First-principles data

We ran r²SCAN+rVV10 with HSE06 band edges on a fcc Cu(100)/cubic Cu3TaS4(100) stack (remark: this method failed a lab check: a barrier's change between two metals on one substrate) and found that its electron Schottky barrier is 0.910 eV and its hole Schottky barrier is 1.94 eV.
We ran r²SCAN+rVV10 with HSE06 band edges on Fm-3m Au(110) on Fm-3m K2Te(110), fit 2 (remark: this method failed a lab check: a barrier's change between two metals on one substrate) and found that its electron Schottky barrier is 1.24 eV and its hole Schottky barrier is 1.54 eV.
When Pd(001) in contact with YOF(0001) is calculated with r²SCAN+rVV10 with HSE06 band edges, the electron Schottky barrier is 3.59 eV.
We ran r²SCAN+rVV10 with HSE06 band edges on a cubic TiN(100)/cubic ScNiSb(110) stack, fit 2 (remark: this method failed a lab check: a barrier's change between two metals on one substrate) and found that its electron Schottky barrier is 0.396 eV and its hole Schottky barrier is -0.0361 eV.
When monolayer GaTe on a VSe2 electrode is calculated with r²SCAN+rVV10 with HSE06 band edges (remark: this method failed a lab check: a barrier's change between two contacts, against spectra), the electron Schottky barrier is 1.42 eV and the hole Schottky barrier is 0.705 eV.
When Pm-3m TiRu(100) on P42/nmc ZrO2(001), fit 4 is calculated with r²SCAN+rVV10 with HSE06 band edges (remark: this method failed a lab check: a barrier's change between two metals on one substrate), the electron Schottky barrier is 1.22 eV and the hole Schottky barrier is 4.47 eV.
We ran r²SCAN+rVV10 with HSE06 band edges on a body-centered cubic Nb(100)/orthorhombic BiVO4(010) stack (remark: this method failed a lab check: a barrier's change between two metals on one substrate) and found that its electron Schottky barrier is 0.426 eV and its hole Schottky barrier is 3.12 eV.
We ran r²SCAN+rVV10 with HSE06 band edges on monolayer WS2 on PtTe2 (remark: this method failed a lab check: a barrier's change between two contacts, against spectra) and found that its electron Schottky barrier is 0.627 eV and its hole Schottky barrier is 1.44 eV.
When a rhombohedral Ni3S2(10-11)/monoclinic La2Si2O7(001) stack is calculated with r²SCAN+rVV10 with HSE06 band edges (remark: this method failed a lab check: a barrier's change between two metals on one substrate), the electron Schottky barrier is 3.79 eV and the hole Schottky barrier is 3.15 eV.
In the lab, Cu on Ga2O3 (β) shows a Schottky barrier for electrons of 1.13 eV (n-type, doping 5-8E18 per cm3, e-beam evaporated contact, ideality factor 1.53, I-V). We ran r²SCAN+rVV10 with HSE06 band edges on a fcc Cu(111)/monoclinic Ga2O3(100) stack (remark: this method failed a lab check: a barrier's change between two metals on one substrate) and found that its electron Schottky barrier is 0.560 eV and its hole Schottky barrier is 3.61 eV.
We ran r²SCAN+rVV10 with HSE06 band edges on a monoclinic NbAs2(20-1)/rhombohedral MoS2(0001) stack, fit 2 (remark: this method failed a lab check: a barrier's change between two metals on one substrate) and found that its electron Schottky barrier is 0.774 eV and its hole Schottky barrier is 0.637 eV.
When Ni(001) in contact with HfSiO4(100) is calculated with r²SCAN+rVV10 with HSE06 band edges, the electron Schottky barrier is 2.79 eV.
We ran r²SCAN+rVV10 with HSE06 band edges on an orthorhombic Ir2Si(100)/tetragonal Ba2PbO4(112) stack (remark: this method failed a lab check: a barrier's change between two metals on one substrate) and found that its electron Schottky barrier is 0.00847 eV and its hole Schottky barrier is 2.40 eV.
We ran r²SCAN+rVV10 with HSE06 band edges on a hexagonal TaB2(0001)/InSe(0001) [P-6m2] stack (remark: this method failed a lab check: a barrier's change between two metals on one substrate) and found that its electron Schottky barrier is 0.500 eV and its hole Schottky barrier is 0.601 eV.
We ran r²SCAN+rVV10 with HSE06 band edges on a body-centered cubic Mo(100)/cubic SrO(100) stack (remark: this method failed a lab check: a barrier's change between two metals on one substrate) and found that its electron Schottky barrier is 0.841 eV and its hole Schottky barrier is 3.93 eV.
We ran r²SCAN+rVV10 with HSE06 band edges on Cd(0001) in contact with SrHfO3(001) and found that its electron Schottky barrier is 2.03 eV.
When Imma BaAg2(011) on C2/c Y2SiO5(10-1) is calculated with r²SCAN+rVV10 with HSE06 band edges (remark: this method failed a lab check: a barrier's change between two metals on one substrate), the electron Schottky barrier is 1.67 eV and the hole Schottky barrier is 4.89 eV.
When a tetragonal CoPt(101)/hexagonal SrAgP(10-10) stack is calculated with r²SCAN+rVV10 with HSE06 band edges (remark: this method failed a lab check: a barrier's change between two metals on one substrate), the electron Schottky barrier is 1.00 eV and the hole Schottky barrier is -0.0615 eV.
When a face-centered cubic Pb(100)/orthorhombic Sb2S3(100) stack is calculated with r²SCAN+rVV10 with HSE06 band edges (remark: this method failed a lab check: a barrier's change between two metals on one substrate), the electron Schottky barrier is 0.225 eV and the hole Schottky barrier is 1.56 eV.
We ran r²SCAN+rVV10 with HSE06 band edges on Im-3m Nb(110) on C2/m In2Ge2O7(110) (remark: this method failed a lab check: a barrier's change between two metals on one substrate) and found that its electron Schottky barrier is -0.459 eV and its hole Schottky barrier is 4.34 eV.
We ran r²SCAN+rVV10 with HSE06 band edges on a tetragonal Pd4Se(100)/cubic LaAlO3(110) stack (remark: this method failed a lab check: a barrier's change between two metals on one substrate) and found that its electron Schottky barrier is 1.78 eV and its hole Schottky barrier is 3.08 eV.
When a hexagonal MoN(10-10)/orthorhombic SrZrO3(010) stack is calculated with r²SCAN+rVV10 with HSE06 band edges (remark: this method failed a lab check: a barrier's change between two metals on one substrate), the electron Schottky barrier is 1.41 eV and the hole Schottky barrier is 3.89 eV.
When a body-centered cubic K(110)/cubic SrTiO3(100) stack is calculated with r²SCAN+rVV10 with HSE06 band edges (remark: this method failed a lab check: a barrier's change between two metals on one substrate), the electron Schottky barrier is 0.0915 eV and the hole Schottky barrier is 3.24 eV.
When a Lu5Si3 contact to Si(111) is calculated with r²SCAN with HSE06 band edges, the electron Schottky barrier is 0.177 eV and the hole Schottky barrier is 0.942 eV.